V3O7 (Pmmn), N substituting for O (site 1 of 3), 1 in 28 by HSE06+D3(BJ) (remark: doubtful: it includes the strain energy of another functional's geometry) -> substitution energy 3.9 eV
In7GaTe4Se4 (Pm, No. 6), Bi(Te) (site 1 of 4), site fraction 1/8 by r²SCAN+D3(BJ) -> substitution energy 1.5 eV
Au5InGe (P4/mmm), Zn substituting for In, 1 in 4 by DFT-PBEsol -> substitution energy 0.1 eV
Sc2HfP2 (P4/mbm, No. 127), Te(P), site fraction 1/16 by DFT-r2SCAN -> substitution energy 1.7 eV
AgTaS3 (Cmcm), Pt substituting for Ag, 1 in 6 by optB88-vdW (remark: doubtful: it includes the strain energy of another functional's geometry) -> substitution energy 1.1 eV
Sr2Zr3O8 (C2/m, No. 12), Sc(Zr) (site 2 of 2), site fraction 1/6 by MACE-MPA-0 (machine-learned potential) -> substitution energy 1.2 eV
Na2TlInS4 (P2/m, No. 10), Zn(Tl), site fraction 1/4 by SG4 -> substitution energy 0.1 eV
MgI2 (P3m1, No. 156), Te(I) (site 3 of 6), site fraction 1/24 by DFT (LDA) (remark: doubtful: it includes the strain energy of another functional's geometry) -> substitution energy 2.5 eV